[harmonic transition-state theory on r2SCAN+rVV10//rev-vdW-DF2] bond scission of adsorbed SiHN(CH3)2 that gives N(CH3)2* and SiH* on the Si-terminated (10-12) surface of NbSi2 (remark: the same calculation in rev-vdW-DF2 missed its lab check on barriers; the barrier may be too low, as DFT didn't follow the whole path): base-10 logarithm of the forward reaction rate constant in s⁻¹ at 200 °C = 9.7, base-10 logarithm of the forward reaction rate constant in s⁻¹ at 300 °C = 10.3, base-10 logarithm of the forward reaction rate constant in s⁻¹ at 400 °C = 10.7, 300 °C reverse rate constant per site at unit coverages, log10(k/s⁻¹) = 6.1
[RPBE] diamond-cubic germanium [Fd-3m], H interstitial next to Si at a substitutional site (H_i–Si_Ge), trigonal C_3v center with net charge -1, cell parameters taken from experiment (remark: the cell may be too small): H–Si bond length at the defect (64-site supercell, single k-point) = 1.571 Å
[r2SCAN] amorphous In-Ga-Zn oxide (In:Ga:Zn = 1:2:1), Zn atom (bonded to 4 O; 3.06 Å from the defect) at an O vacancy (charge 0; the missing O was bonded to 3 In and 1 Ga; nearest metals In at 1.3 Å, Ga at 2.0 Å, In at 2.4 Å, In at 2.5 Å and Zn at 3.1 Å) (remark: not checked against measurements; a learned potential made the glass; with the core hole its sign may differ): Zn 1s binding energy shift without final-state effects, relative to the Zn average in the defect-free film = 0.20 eV, initial-state ΔBE(Zn 1s) vs. the same atom without the defect = -0.22 eV
[rev-vdW-DF2] outward migration of oxygen at the Al/Ni-terminated (110) surface of NiAl, 1.4 O atoms/nm², from the lowest-energy site at a depth of 2.15–4.3 Å to the lowest-energy site within 2.15 Å below the surface (remark: not checked against measurements): attempt frequency at 300 °C = 6.2e+12 s⁻¹
[DD-PBE0] oxygen interstitial defect in a-In-Ga-O, In/Ga = 1/1, at a site where it rests at charge 0 as a peroxide ion, with O bonded to Ga at 1.89 Å, In at 2.21 Å, and O bonded to In at 2.15 Å, Ga at 2.27 Å, In at 2.37 Å (remark: a learned potential made the glass; not checked against measurements, and a related check on crystals missed; a single hole may be bound too weakly; one site in one model): E_CBM - E(−/0) = 1.21 eV, E_CBM - E(2−/−) = 1.46 eV, E(−/0) - E_VBM = 2.30 eV, E(2−/−) - E_VBM = 2.05 eV
[r2SCAN+rVV10] an N dangling bond (backed by two Si and one Ga) near the interface of Si3N4 on the polar faces of GaN, 1.4 Å into the amorphous Si3N4 from interface 1, the Ga face, (0001), of GaN against Si3N4, total charge 0, reaction: N• + H2 → N-H + H (remark: one path at one site in one model; not checked against measurements): forward reaction barrier = 0.56 eV, reverse barrier = 0.41 eV, reaction energy = 0.16 eV
[r2SCAN] hexagonal lanthana [P-3m1], C substitutional on O (C_O), charge -2, on the O site with 6 La at 2.73 Å, atom: C with 6 La at 2.67 to 2.69 Å and 6 O at 3.24 to 3.25 Å, part of the defect: ground-state Bader charge of C = -2.02 e
[rev-vdW-DF2//r2SCAN+rVV10] H-covered Al(110) at a coverage of 17.8 H atoms/nm², starting from the clean surface, reaction H(g) → H(surface), in-plane supercell area: 0.90 nm2 (remark: r2SCAN+rVV10 missed its lab check; a rebuilt layer, which a real surface needn't reach): avg. reaction energy, zero to current coverage = -2.41 eV
[r2SCAN+rVV10] single Mo adatom on α-cristobalite SiO2(101) with 4.9 single silanols per nm², prior to any reaction with the substrate (remark: this method missed its lab check; rests on an intact structure that is metastable against reacting with the surface): single-atom adsorption strength relative to the gas-phase atom (higher = more strongly bound) = 0.38 eV
[PBEsol on rescaled r2SCAN geometries] copper (Cu) [Fm-3m], Al_Cu + N_i defect complex, 108-site supercell, pair separation 1.85 Å, 4 common host neighbors, N coordinated by 5 Cu (remark: not checked against measurements): binding energy (positive for attraction) = 0.346 eV
[r2SCAN+rVV10] wurtzite AlN with Zn on 4.17% of the cation sites and V on 2.08% of the cation sites, stress-free, one quasi-random Al45Zn2VN48 cell (remark: not checked against measurements): lattice parameter a = 3.112 Å, lattice parameter c = 4.984 Å
[ωB97M-V/SMD//B3LYP-D4 with 12 explicit outer waters] aqueous [In(C3H4N2)(H2O)5]³⁺ ion, octahedral, singlet, ligand bound by 1 ring N, protonated at ring N; ligand, in any protonation state: pyrazole: total intrinsic atomic orbital (IAO) charge on the outer waters = 0.82 e
[ωB97X-D3(BJ)] gaseous Ta(NEt)I3⁺, doublet, cation of: (ethylimido)triiodotantalum: Hirshfeld atomic charge of Ta = 0.49 e, Hirshfeld charge on the ethylimido ligand = 0.15 e, minimum Hirshfeld atomic charge q(I) = 0.09 e, Hirshfeld charge of the most positive iodine atom = 0.17 e, Hirshfeld spin population on the Ta atom = 0.01, Hirshfeld spin population on the ethylimido ligand = 0.75
[ωB97M-V/SMD//B3LYP-D4] HF-mediated Si–N bond cleavage in the Si(NHSiH3)2F-NHSiH3 cluster model of SiN_x in water, microsolvated by 3 extra waters, 1 mol/L etchant, associative route (remark: this method missed its lab check): Eel(reactant complex) − Eel(separated reactants) = -24.9 kJ/mol, electronic energy of the first transition state (Si–F bond formation with 2 hydrogen transfers) with respect to the isolated reactants = -8.5 kJ/mol, electronic energy of the first intermediate (adduct) relative to the separated reactants = -44.1 kJ/mol, electronic energy of the hydrogen-transfer transition state (TS2) referenced to the infinitely separated reactants = -43.0 kJ/mol, relative electronic energy of the second intermediate (adduct, separated reactants set to zero) = -81.4 kJ/mol, ΔE(TS3, Si–N cleavage) relative to isolated reactants = -51.8 kJ/mol
[r2SCAN on r2SCAN+rVV10 geometries] clean Mo(110) surface, surface Mo atom (bonded to H and 10 Mo, and to C of the adsorbate; level with the adsorbate-free surface's top heavy atom; one of 3 alike) beside intact adsorbed (2,4-dimethylpentadienyl)(ethylcyclopentadienyl)ruthenium, at a coverage of 0.89/nm² (remark: partly dissociated, with a bond stretched by over 18%): ground-state Bader charge of Mo = 0.11 e, Mo Bader charge (core-hole state, incl. hole charge) = -0.33 e, max–min spread in initial-state Mo 3d5/2 chemical shifts among like atoms = 0.08 eV
[DD-PBE0] Cl_O in amorphous In-Ga-Zn-O (In:Ga:Zn = 4:2:3), site: O, original bond lengths: O–Ga 1.89 and 1.92 Å, O–In 2.29 and 2.30 Å (remark: a learned potential made the glass; not checked against measurements; one site in one model; includes a lasting rearrangement of the glass): E_CBM - E(−/+) = -0.75 eV
[HSE06 on r2SCAN+rVV10 geometries] layered hexagonal GaN alloyed with Ca and Si (25% and 25% of the cation sublattice, respectively), flat layers imposed, stress-free, Ga24Ca12Si12N48 SQS supercell, one configuration (remark: this method missed its lab check): calculated E_gap (counting any defect levels) = 2.00 eV
[r2SCAN] Sc substituting for Al at the coincidence interface of Al3Sc(111) with Ta-terminated WC-type TaN(0001), one antisite atom per 0.87 nm², matched at 1:4 surface cells, rotated by 0°, TaN strained by -1.6% and -1.6% (remark: not checked against measurements; an idealized interface, with no sites tried inside the TaN; the host has moments that may be an artifact; the conductor would break within itself first): free-surface segregation energy from a substitutional site in bulk Al3Sc (negative if bound) (antisite atom on the TaN fracture surface) = -0.45 eV
[r2SCAN+rVV10] a-Si3N4 with 4.3 NH2/nm² and 4.3 NH/nm², reaction N-H* + Hf(NMe2)4 → N-Hf(NMe2)3* + HNMe2 (Hf(NMe2)4 = tetrakis(dimethylamido)hafnium) at a full inhibitor layer of trichloro(propyl)silane (bound by Si(nPr)Cl3 + H* → SiC3H7Cl2* + HCl; 2.6 per nm²), 1.16 nm² periodic slab model (remark: not checked against measurements; an unconfirmed saddle; its edge-sharing tetrahedra may be unusually reactive; one patch of a glass that a learned potential made; the slab has a lower form): saddle-point energy relative to the isolated reactants = 1.70 eV, Ea from the adsorbed state = 2.49 eV, inhibitor-induced shift in transition-state energy (inhibited minus uninhibited surface, each at its best site) = 2.61 eV
[a collision-limit estimate on CCSD(T)//PBE0-D3(BJ)] gas-phase reaction As(OH)2 → As(OH) + OH (remark: not checked against measurements): upper limit of log10 k∞ (k∞ in s⁻¹) at 200 °C = -20.7, upper limit of log10 k∞ (k∞ in s⁻¹) at 300 °C = -14.2, upper limit of log10 k∞ (k∞ in s⁻¹) at 400 °C = -9.6
[r2SCAN] N on O's site in amorphous Ga-Zn oxide (Ga:Zn = 1:5), at an O site originally bonded to Zn at 1.85 Å, Zn at 1.94 Å, Zn at 2.02 Å, Zn at 2.44 Å, Fermi level at the conduction band minimum, against ½N2 and ½O2 (remark: a learned potential made the glass; not checked against measurements, and a related check on crystals missed; one site in one model): formation energy at charge +1 = 4.83 eV
[r2SCAN] V_Zr on ZrSi(010) (CrB prototype, Si termination), most stable bulk-truncated termination (remark: not checked against measurements; uses lower magnetic states in which it wasn't relaxed): E_f,eff (300 °C, stoichiometric bulk reference) = 2.29 eV
[r2SCAN] polar orthorhombic ZrO2 with Ce substituting for 6.25% of the cations, Zr30Ce2O64 SQS (one configuration), (111) film strained biaxially by -3%, collective polarization reversal, anions crossing the cation planes, Pbcm-mediated (remark: not checked against measurements): polarisation switching barrier = 117.4 meV per formula unit, end-point energy difference of the switching path (final minus initial) at fixed dopant arrangement = 8.3 meV per formula unit, Psp (half the switching charge along c) = 67.4 μC cm⁻²
[CCSD(T)//ωB97X-D3(BJ)] loss of Cl⁻ from RuH2Cl on gas-phase electron attachment to leave neutral RuH2 (remark: not checked against measurements; a species has a lower, rearranged form): thermochemical threshold Eth(0 K) = -0.12 eV
[HISS] diamond cubic Si [Fd-3m], interstitial Ge, net spin 0 μB at charge 0 and 1 μB at charge -1: configuration-coordinate difference ΔQ between the q = 0 and q = -1 equilibrium geometries = 1.07 amu^½ Å, maximum ionic displacement between the 0 and -1 charge states = 0.07 Å
[a collision-limit estimate on ωB97M(2)//PBE0-D3(BJ)] the gas-phase reaction SbCl2(OMe) → SbCl2 + OMe (remark: not checked against measurements): upper limit of log10 k∞ (k∞ in s⁻¹) at 200 °C = -15.7, upper limit of log10 k∞ (k∞ in s⁻¹) at 300 °C = -9.7, upper limit of log10 k∞ (k∞ in s⁻¹) at 400 °C = -5.5
[r2SCAN] cubic aluminum arsenide, O interstitial (O_i), charge-neutral: shortest O–Al interatomic distance = 1.69 Å, shortest O–As interatomic distance = 1.77 Å, O–As distance to the 2nd nearest As atom = 3.01 Å, O–Al distance to the 2nd nearest Al atom = 3.04 Å, interatomic distance r(O–Al) to the 3rd closest Al atom = 3.11 Å
[ωB97M-V//ωB97X-D3(BJ)] gas-phase reaction TiF(NH3)⁻ → TiF⁻ + NH3 (remark: not checked against measurements): dissociation energy D_0 = 0.45 eV
[r2SCAN+SOC] YRh3C [Pm-3m], r2SCAN structure: ρ₀λ product (constant mean free path approximation) = 74.0 ×10⁻¹⁶ Ω m²
[TASK] N vacancy near the Si3N4/polar-Al0.25Ga0.75N interfaces, d = 0.8 Å from interface 2 into Al0.25Ga0.75N, (000-1) N-face of Al0.25Ga0.75N abutting Si3N4, NN: 3 Ga + 1 Si (remark: one site in one model; the same calculation in HSE06 missed its lab check): disproportionation energy U_eff for 2 D^q → D^(q+1) + D^(q−1), q = +2 = -0.66 eV, disproportionation energy U_eff for 2 D^q → D^(q+1) + D^(q−1), q = +1 = 2.59 eV, disproportionation energy U_eff for 2 D^q → D^(q+1) + D^(q−1), q = 0 = 0.15 eV, disproportionation energy U_eff for 2 D^q → D^(q+1) + D^(q−1), q = -1 = 1.26 eV
[rev-vdW-DF2] surface reaction C2H4_ads → CH2CH_ads + H_ads on CoSi2(110), Co/Si termination: dTS(C-H), breaking bond = 1.46 Å, TS imaginary mode frequency with a frozen slab (absolute value) = 794 1/cm, q_Bader(ads) at the TS = -1.08 e, change in forward activation energy on including zero-point energy = -0.14 eV
[B2GP-PLYP-D3(BJ)//ωB97X-D3(BJ)] gas-phase ion-pair dissociation e⁻ + GeCl2Br → GeCl2⁺ + Br⁻ + e⁻ (remark: not checked against measurements): thermochemical threshold Eth(0 K) = 8.24 eV